B_Se in free-standing monolayer 2H-MoSe₂ was studied in HSE06 (remark: a lower bound, as the guest's own compounds aren't counted; not checked against measurements), where its neutral-state formation energy at Mo-rich chemical potentials, with alpha-phase boron as the B source equals 2.33 eV and its neutral-state formation energy at Se-rich chemical potentials, with alpha-phase boron as the B source equals 3.48 eV.
Within r²SCAN+rVV10, chlorine occupying one sulfur site in a single layer of 2H-MoS₂ in vacuum with both in-plane lattice constants expanded by 2% (remark: a lower bound, as the guest's own compounds aren't counted; not checked against measurements) is found to have a defect formation energy in the neutral charge state, Mo-rich limit, Cl₂ gas as the Cl reservoir of -0.50 eV and a defect formation energy in the neutral charge state, S-rich limit, Cl₂ gas as the Cl reservoir of 0.87 eV.
H adatom on free-standing monolayer 2H-WS₂ was studied in rev-vdW-DF2 (remark: not checked against measurements), where its E_form (neutral, from H₂ gas) equals 1.88 eV.
a vacancy of N in free-standing monolayer h-BN was studied in r²SCAN+rVV10 (remark: not checked against measurements), where its E_form (neutral, from N₂ gas) equals 7.95 eV, its defect formation energy in the neutral charge state, B-rich limit equals 5.26 eV and its defect formation energy in the neutral charge state, N-rich limit equals 7.95 eV.